First-principles data

Calculations on cubic K3Sb(110) surface (8.9 Å film) with PET-MAD-S 1.6 (machine-learned potential) yield a surface energy per unit area of 0.32 J m⁻².
With GGA-PBE, we obtain for rhombohedral GeTe(11-20) surface (8.3 Å film) an ionization potential of 4.51 eV.
With SevenNet-0 (machine-learned potential), we obtain for AlGaTa2 (Pmmm) (remark: doubtful: it relaxed to a cell whose proportions differ from the given one's by over 8%) a mean atomic volume of 16.6 A^3/atom.
Calculations on the (110) surface of zinc-blende SnC (F-43m) (5.3 Å film, hydrogen-capped) with HSE06@PBE yield a calculated Eg^dir of 3.326 eV.
With TASK, we obtain for Sb_Te (site 4 of 7) in Mo3WSeTe7 (P3m1) (14.3% Sb) (remark: doubtful: the moment doesn't fit the electron count, so bands are partly filled on this k-mesh) a net μ_spin per cell of 0.577 Bohr magnetons and a max. atomic spin moment ms of 0.412 Bohr magnetons.
With r2SCAN+D4, we obtain for an atomically thin sheet of CdCl2 (R-3m) (2 layers) an ionization potential of 8.36 eV.
With LDA, we obtain for NiPtFe2(110) surface (Pmmm) (6.3 Å film) a density of states within about 0.2 eV of the Fermi energy of 0.879 states/eV per atom, a near-EF spin polarization of -67.39 % and a max. atomic spin moment ms of 2.841 Bohr magnetons.
With GGA-PBE, we obtain for OsSr2H6 (Fm-3m) (remark: doubtful) a direction-averaged hole mass mh (harmonic mean) of 5.120 m_0.